KRbCl2F12 (R-3) (biaxially strained by +2% in the (11-20) plane) was studied in HSE06, where its lattice constant c equals 15.10 Å, its density equals 2.743 g/cm³, its mean distance to the nearest neighbour equals 1.921 Å, its shortest distance from F to its first shell of neighbours equals 1.762 Å and its longest distance from F to its first shell of neighbours equals 1.783 Å.